First-principles data

With transition-state theory on rev-vdW-DF2//r2SCAN+rVV10, we obtain for the reaction Ta(NtBu)(NMe2)3 → C10H26N4Ta* + H* (by C-H scission; Ta(NtBu)(NMe2)3 = (tert-butylimido)tris(dimethylamido)tantalum) at a full inhibitor layer of aniline (bound by aniline → C6H6N* + ½ H2; 5.4 per nm²) on clean copper (111) surface (1.48 nm² supercell, gas pressure 10 Pa) (remark: not checked against measurements; a surface atom is drawn up, over an unknown barrier; from a constrained structure, not a true saddle; the final products' energy is unknown; with estimated vibrations) a log10 of the net rate per site in s⁻¹ at 150 °C, for this reaction in the absence of competing ones of -33.9, a log10 of the net rate per site in s⁻¹ at 250 °C, for this reaction in the absence of competing ones of -28.4 and a log10 of the net rate per site in s⁻¹ at 350 °C, for this reaction in the absence of competing ones of -24.6.

Calculations on tetrakis(dimethylamido)hafnium adsorbed on a full inhibitor layer of butyltrihydroxysilane (bound by Si(nBu)(OH)3 → SiC4H11O3* + ½ H2; 5.1 per nm²), less one molecule per cell, on bare Ru(0001) (1.57 nm² cell) with rev-vdW-DF2//r2SCAN+rVV10 (remark: not checked against measurements; the reference layer relaxed to a lower form) yield a molecular adsorption energy (negative if bound) of -0.53 eV.

With transition-state theory on HSE06-D3(BJ)//r2SCAN+rVV10, we obtain for the reaction C4H12NOSi* + H* → C4H13NOSi at a full inhibitor layer of bis(dimethylamino)dimethylsilane (bound by SiMe2(NMe2)2 + H* → SiC4H12N* + C2H7N; 2.0 per nm²) on amorphous MoO3 with 4.1 OH per nm² (a model of molybdenum's native oxide) (1.46 nm² cell) (remark: r2SCAN+rVV10 missed its lab check on layers' densities and losses; one patch of a glass that a learned potential made) a forward activation energy from the Arrhenius equation at 250 °C of 1.73 eV and a log10(k<sub>f</sub>/s⁻¹) at 250 °C of -3.3.

With HSE06-D3(BJ)//r2SCAN+rVV10, we obtain for ZrCl4 adsorbed on a full inhibitor layer of aniline (bound by aniline + OH* → C6H6N* + H2O; 4.2 per nm²) on amorphous HfO<sub>2</sub> film surface with an areal OH density of 6.7/nm² (1.19 nm² supercell) (remark: not checked against measurements; one patch of a glass that a learned potential made) a molecular adsorption energy (negative if bound) of -0.71 eV.

Calculations on the reaction [C4H9S]* + ZnEt2 → Et* + [C4H9S]ZnEt (ZnEt2 = diethylzinc) at a full inhibitor layer of butanethiol (bound by BuSH → C4H9S* + ½ H2; 5.9 per nm²) on clean molybdenum (110) surface (1.54 nm² supercell, gas pressure 10 Pa) with transition-state theory on optB88-vdW//r2SCAN+rVV10 (remark: not checked against measurements; from a constrained structure, not a true saddle; the products lie above the transition state; the top may be a constrained point on the way into the layer; with estimated vibrations) yield a log10[k(250 °C)/s⁻¹] for the adsorbed precursor state reacting of -12.7.

Calculations on the reaction [C2H5O]* + Hf(NMe2)4 → NMe2* + [C2H5O]Hf(NMe2)3 (Hf(NMe2)4 = tetrakis(dimethylamido)hafnium) at a full inhibitor layer of ethanol (bound by EtOH → C2H5O* + H*; 5.1 per nm²), less one molecule per cell, on bare C54-TiSi2(001) (1.57 nm² cell, gas at 10 Pa) with transition-state theory on rev-vdW-DF2//r2SCAN+rVV10 (remark: not checked against measurements; a lower path may exist; from a constrained structure, not a true saddle; the slab has a lower form; with estimated vibrations) yield a log10[k(250 °C)/s⁻¹] for the adsorbed precursor state reacting of -9.9.

Calculations on the reaction HfCl4 → HfCl3* + Cl* on Ge(100)-(2×1):H with one H per dimer atom (1.28 nm² supercell) with HSE06-D3(BJ)//r2SCAN+rVV10 (remark: r2SCAN+rVV10 missed its lab check on barriers) yield a ΔE‡ (from the adsorbed state) of 1.75 eV and a transition-state level, with the zero of energy at the separated reactants of 0.96 eV.

With transition-state theory on HSE06-D3(BJ)//r2SCAN+rVV10, we obtain for the reaction Mo(MeCp)(CO)2(NO) → Mo(MeCp)(CO)(NO)* + CO (Mo(MeCp)(CO)2(NO) = dicarbonyl(methylcyclopentadienyl)(nitrosyl)molybdenum) at a full inhibitor layer of acetic acid (bound by AcOH + OH* → C2H3O2* + H2O; 3.4 per nm²) on amorphous SiO<sub>2</sub> film surface with an areal OH density of 4.1/nm² (1.45 nm² supercell, gas pressure 10 Pa) (remark: not checked against measurements; an unconfirmed saddle; one patch of a glass that a learned potential made; the separated products may be too high; the slab has a lower form; with estimated vibrations) a log10 of the net rate per site in s⁻¹ at 150 °C, for this reaction in the absence of competing ones of -17.7, a log10 of the net rate per site in s⁻¹ at 250 °C, for this reaction in the absence of competing ones of -14.7 and a log10 of the net rate per site in s⁻¹ at 350 °C, for this reaction in the absence of competing ones of -12.6.

Calculations on tricarbonyl(1,3-cyclohexadiene)ruthenium adsorbed on clean cobalt (0001) surface (0.84 nm² supercell, gas pressure 10 Pa) with transition-state theory on rev-vdW-DF2//r2SCAN+rVV10 (remark: this method missed its lab check on desorption) yield a log10(equilibrium coverage) of the molecularly adsorbed species at 250 °C, as a fraction of sites and with reactions neglected of 0.0.

With HSE06-D3(BJ)//r2SCAN+rVV10, we obtain for the reaction Ge-H* + Ru(EtCp)2 → Ge-Ru(EtCp)* + EtCpH (Ru(EtCp)2 = bis(ethylcyclopentadienyl)ruthenium) on Si<sub>0.5</sub>Ge<sub>0.5</sub>(100)-(2×1):H (1 H per dimer atom) (1.22 nm² supercell) (remark: not checked against measurements; one random arrangement of the alloy) an energy change of reaction from isolated reactants to adsorbed products of 0.26 eV, an energy of the separated products relative to the separated reactants of 1.69 eV, an overall reaction energy, separated reactants to separated products (annealed surface) of 1.59 eV and an energy cost of desorbing the volatile by-product of 1.44 eV.

Calculations on the reaction N-H* + HfCl4 → N-HfCl3* + HCl at a full inhibitor layer of phenol (bound by phenol → C6H5O* + H*; 1.7 per nm²), less one molecule per cell, on a-Si<sub>3</sub>N<sub>4</sub> with 4.3 NH<sub>2</sub>/nm² and 4.3 NH/nm² (1.16 nm² supercell) with r2SCAN+rVV10 (remark: not checked against measurements; its edge-sharing tetrahedra may be unusually reactive; one patch of a glass that a learned potential made; the slab has a lower form) yield a transition-state level, with the zero of energy at the separated reactants of -1.65 eV, a ΔE‡ (from the adsorbed state) of 0.35 eV, an E<sub>TS</sub>(inhibited) − E<sub>TS</sub>(uninhibited), each at its best site of -0.36 eV and an energy of the separated products relative to the separated reactants of -0.81 eV.

With transition-state theory on optB88-vdW//r2SCAN+rVV10, we obtain for the reaction PC8H19O3* → C8H18 + PHO3* at a full inhibitor layer of octylphosphonic acid (bound by OctPO3H2 → PC8H18O3* + ½ H2; 5.4 per nm²) on clean tungsten (110) surface (1.48 nm² supercell) (remark: r2SCAN+rVV10 missed its lab check on layers' densities and losses; with estimated vibrations) a log10(k<sub>f</sub>/s⁻¹) at 250 °C of -4.9.

Calculations on HfCl4 adsorbed on a full inhibitor layer of butanethiol (bound by BuSH + OH* → C4H9S* + H2O; 5.8 per nm²), less one molecule per cell, on hydroxylated hexagonal La<sub>2</sub>O<sub>3</sub>(0001) (10.0 OH/nm²) (1.20 nm² supercell) with transition-state theory on HSE06-D3(BJ)//r2SCAN+rVV10 (remark: not checked against measurements; the slab has a lower form; the surface has many forms, and lower ones may exist; with estimated vibrations) yield an Arrhenius E<sub>des</sub> for intact molecular desorption at 250 °C of 0.55 eV, a log10 of the first-order rate constant for molecular desorption in s⁻¹ at 150 °C of 9.9, a log10 of the first-order rate constant for molecular desorption in s⁻¹ at 250 °C of 11.2 and a log10 of the first-order rate constant for molecular desorption in s⁻¹ at 350 °C of 12.0.

With transition-state theory on r2SCAN+rVV10, we obtain for the reaction MoH2(C5H5)* + H2 → MoH3* + CpH on AlN(0001), with NH2 on three in four of the top Al atoms and NH3 on the rest, carrying the product of N-H* + MoCp2H2 → N-MoH2(C5H5)* + CpH (1.00 nm² supercell, gas pressure 10 Pa) (remark: not checked against measurements; a higher saddle may lie on the way; a spin crossing wasn't calculated; the polar slab has an unscreened field; the precursor's own reaction is doubtful; the product can fall back, so it assumes a further step that takes 1 s) a log10 of the net rate per site in s⁻¹ at 150 °C, for this reaction in the absence of competing ones of -13.0, a log10 of the net rate per site in s⁻¹ at 250 °C, for this reaction in the absence of competing ones of -11.3, a log10 of the net rate per site in s⁻¹ at 350 °C, for this reaction in the absence of competing ones of -9.6 and a log10 of the net rate per site in s⁻¹ at 450 °C, for this reaction in the absence of competing ones of -7.4.

With transition-state theory on rev-vdW-DF2//r2SCAN+rVV10, we obtain for the reaction [C2H5O]* + Hf(NMe2)4 → NMe2* + [C2H5O]Hf(NMe2)3 (Hf(NMe2)4 = tetrakis(dimethylamido)hafnium) at a full inhibitor layer of ethanol (bound by EtOH + OH* → C2H5O* + H2O; 5.7 per nm²) on wz-CoO(0001) with 5.7 bridging OH nm⁻², as a model of the native oxide on cobalt (1.40 nm² supercell, gas pressure 10 Pa) (remark: not checked against measurements; an unconfirmed saddle; other bonds change too; this method nearly closes the oxide's gap; with estimated vibrations) a log10(k<sub>rev</sub>/s⁻¹) at 250 °C of -7.6.

With transition-state theory on optB88-vdW//r2SCAN+rVV10, we obtain for the reaction RuH(PhEt)* + H2 → RuH(H2)* + PhEt on Si(100)-(2×1), with one H on each dimer atom, carrying the product of Ru(PhEt)(Et-chd) → Ru(PhEt)* + Et-chd (1.18 nm² supercell, gas pressure 10 Pa) (remark: not checked against measurements; a lower path may exist; the precursor's own reaction is doubtful; the products lie above the transition state) an activation energy of the reaction from the adsorbed state, from the local Arrhenius slope at 250 °C of 1.18 eV, a log10[k(250 °C)/s⁻¹] for the adsorbed precursor state reacting of 0.7 and a lg of the reactive collision probability at the surface at 250 °C of -13.7.